r2SCAN molecular dynamics gives one impact of a neutral 25 eV Ar atom on fully CH<sub>3</sub>-terminated Si(111) surface (normal incidence, aim point 0.1 Å from the highest-lying Si, line–atom distances 0.96 Å (H, 2.3 Å above top) and 0.99 Å (H, 2.3 Å above top), 0 K slab) (remark: not checked against measurements; a longer run might end differently; one trajectory, not a mean) a number of lost slab bonds between the atoms that remain, after relaxing of 5 and a number of bonds newly made in the slab between the atoms left, after relaxation of 9.